First-principles data

Compound, Space group, Method, Result
Al₈CuY₂₃O₄₈, "Pm, #6", r2SCAN meta-GGA, E_form -3.62 eV atom⁻¹
Zn₈P₂SeS₃Br₂, "P1, #1", HSE06 hybrid DFT, volume 22.2 A^3/atom
Ti₃Hf₆C₂N₆, "P3̄1m, #162", r2SCAN meta-GGA, volume 11.8 A^3/atom
Pd₂LiSi, "Fm3̄m, #225", r2SCAN meta-GGA, volume 12.9 A^3/atom
Cs2Cu2SnO4, C2/c, HSE06 hybrid DFT, calculated minimum direct energy gap 3.13 eV; calculated band gap with SOC 3.12 eV
MnFeOs3, Cmcm, r2SCAN meta-GGA, net spin moment 0.00 Bohr magnetons per atom
MoO₅P, "Cc, #9", r2SCAN+U, max. atomic moment 0.43 μB; magnetic polarization J 0.00 T; energy gain of the FM state over the most stable alternative spin configuration -6 meV per magnetic atom
Cs₈N₂₂O₂, "Pc, #7", r2SCAN meta-GGA, volume 21.6 A^3/atom